Calculated properties

crystal & symmetry & theory & remark & mixing energy relative to LaYInAl and LaYMgAl in the F$\bar{4}$3m structure [meV per atom] \\
\hline
La$_{3}$Y$_{3}$MgIn$_{2}$Al$_{3}$ & Imm2, No. 44 & optB88-vdW & doubtful: it includes the strain energy of another functional's geometry & -3.587 \\